DFT results

BaLa2O2F4 (P4/nmm) | r2SCAN+rVV10 | hole self-trapping energy 0.80 eV | depth of the self-trapped hole's level 2.24 eV | hole hopping barrier 0.00 eV
PbThF8 (P-4) | r2SCAN+rVV10 | hole self-trapping energy 1.49 eV | depth of the self-trapped hole's level 3.68 eV